According to r²SCAN, TlBrF (Pm, No. 6) has an E$_{form}$ of -1.4 eV per atom.
At the r²SCAN level, Ce$_{2}$ThS$_{3}$ (P$\bar{3}$m1, No. 164) shows an E$_{form}$ of -2.2 eV per atom.
At the r²SCAN level, Zr$_{5}$Zn$_{4}$ (P6$_{3}$/mcm, No. 193) shows an E$_{form}$ of -0.2 eV per atom.
At the r²SCAN level, Sc2RuZn3 (P63/mmc) shows an E$_{form}$ of -0.4 eV per atom.